DFT results

1. junction between GaAs1−xPx (x = 0.875) and In0.0625Al0.875Ga0.0625P on GaAs0.125P0.875(001): HSE06 with spin–orbit coupling electron barrier from the first layer into the second -0.540 eV, hole barrier from the first layer into the second 0.583 eV, calculated first layer's gap 2.149 eV, calculated second layer's gap 2.192 eV
2. ErSi/AlGaSb2(001) contact: r2SCAN meta-GGA interface energy 0.30 J/m²
3. crystalline TaC/a-HfSiO4 gate stack, interfacial oxygen 2 nm⁻²: r²SCAN with HSE06 band edges (remark: a learned potential made the glass; doubtful) hole barrier 3.536 eV
4. rhombohedral BaTiO3(11-20)/orthorhombic InS(010) interface: r²SCAN+rVV10 work of separation 1.03 J/m², shortest distance across 2.13 Å, interface dipole -2.37 eV